Computed values

HSE06 gives a vacant O site near the interface of orthorhombic-phase Hf0.5Zr0.5O2(100) on amorphous Al2O3 (0.1 Å into the amorphous Al2O3 from interface 2, at a site bonded to 2 Al + 1 Hf + 1 Zr) (remark: one site in one model; the glass itself may hold the carrier; this method missed its lab check; includes rebonding) a vertical level above valence band of orthorhombic Hf0.5Zr0.5O2 (charge -1 to 0) of 4.05 eV, a relaxation energy after the vertical transition (charge -1 to 0) of 0.94 eV and a mass-weighted displacement ΔQ between the charge states (0/-1) of 7.4 amu^½ Å.